First-principles data

- adsorbate-free Mo(110), B atom (bonded to 3 Cl, and to 3 Mo of the surface) of intact adsorbed BCl3, coverage 0.89 × 10¹⁴ cm⁻²: r²SCAN ΔSCF on r²SCAN+rVV10 geometries (remark: not checked against measurements; at best metastable, as a reacted form is lower) ΔE_B(B 1s) relative to B bound to 3 Cl in BCl3(g), with the adsorbate-free work function φ added to the Fermi-referenced E_B -3.65 eV, boron 1s chemical shift (initial-state part, relative to boron bonded to 3 Cl in BCl3 vapour, after adding the work function of the surface without adsorbates) -0.44 eV, screening contribution to the B 1s binding energy shift with respect to B bound to 3 Cl in gaseous BCl3, with the work function of the adsorbate-free surface added -3.21 eV
- c-BN, C_B, charge -1, atom: B with 3 N at 1.54 Å and 1 C at 1.61 Å, 1.6 Å from the defect: PBEsol ΔSCF on r²SCAN geometries (remark: such values missed their lab check, which had only other elements) binding-energy shift of the B 1s photoemission peak from its position in the defect-free material -1.39 eV
- sinoite (Si2N2O), Va_O-B_Si pair, charge -1, atom: B with 3 N at 1.49 to 1.50 Å, part of the defect: HSE06 ΔSCF on r²SCAN geometries (remark: such values missed their lab check, which had only other elements) B 1s core-level shift with respect to B_Si in the -1 charge state -0.32 eV
- wurtzite GaN in P63mc, As on N's site next to B on Ga's site, charge 0, atom: B with 3 N at 1.63 to 1.65 Å and 1 As at 2.02 Å, part of the defect: r²SCAN ΔSCF (remark: such values missed their lab check, which had only other elements) B 1s core-level shift with respect to B_Ga in the 0 charge state -0.79 eV, initial-state term of ΔE_B(B 1s) (reference: B on the Ga site, defect charge 0) -0.49 eV, final-state contribution to the B 1s core-level shift relative to B on the Ga site in charge state 0 -0.30 eV
- hydroxylated α-Al2O3(0001) slab carrying 15.3 bridging OH groups per square nanometer of surface, B atom (in B2H5; bonded to 3 H and B, and to O of the surface) of the adsorbed product of the step O-H* + B2H6 → O-B2H5* + H2, coverage 0.73 × 10¹⁴ cm⁻²: HSE06 ΔSCF on r²SCAN+rVV10 geometries (remark: not checked against measurements; the product may have lower forms) B 1s binding energy minus that of B bonded to 4 H and B in gaseous B2H6 -0.86 eV
- amorphous InGaZnO4 with 6.9 OH groups/nm², B atom (bonded to 3 Cl, and to O of the surface) of intact adsorbed BCl3, coverage 0.86 × 10¹⁴ cm⁻²: PBEsol ΔSCF on r²SCAN+rVV10 geometries (remark: not checked against measurements; one small patch, and a learned potential made the glass; the surface is metastable, as it has a lower form; a bond of the surface opens) boron 1s core-electron binding energy shift (ΔCEBE) from B bonded to 3 Cl in gaseous BCl3 -2.53 eV
- trimethylsilylated α-cristobalite SiO2(101) (2.4 OSiMe3/nm², 2.4 OH/nm²), B atom (bonded to 3 Cl, and to O of the surface) of intact adsorbed BCl3, coverage 0.61 × 10¹⁴ cm⁻²: PBEsol ΔSCF on r²SCAN+rVV10 geometries (remark: not checked against measurements; one of several forms of this termination; at best metastable, as a reacted form is lower) boron 1s core-electron binding energy shift (ΔCEBE) from B bonded to 3 Cl in gaseous BCl3 -1.66 eV
- adsorbate-free Co(0001), B atom (in BCl; bonded to Cl, and to 3 Co of the surface) of reacted BCl3 (split into BCl (on Co) and 2 × Cl (on Co)), coverage 1.19 × 10¹⁴ cm⁻²: RPBE ΔSCF on r²SCAN+rVV10 geometries (remark: not checked against measurements; other products may be lower) ΔE_B(B 1s) relative to B bound to 3 Cl in BCl3(g), with the adsorbate-free work function φ added to the Fermi-referenced E_B -5.84 eV